DFT results

When a Zn atom (bonded to 4 O; 3.78 Å from the defect) at an O vacancy (charge +2; the missing O was bonded to 2 Ga and 1 Zn; nearest metals Ga at 3.0 Å, Zn at 3.0 Å, Ga at 3.0 Å, Ga at 3.0 Å and Ga at 3.7 Å) in amorphous Ga-Zn oxide (Ga:Zn = 1:1) is calculated with DFT-r2SCAN (remark: not checked against measurements; a learned potential made the glass; includes a lasting rearrangement of the glass; without the cell's charged background, about 0.2 eV higher per unit of positive charge; with the core hole its sign may differ), the initial-state Zn 1s binding-energy shift (relative to its element's mean in the defect-free film) is -0.38 eV and the initial-state Zn 1s binding-energy shift (relative to the same atom without the defect) is -0.01 eV.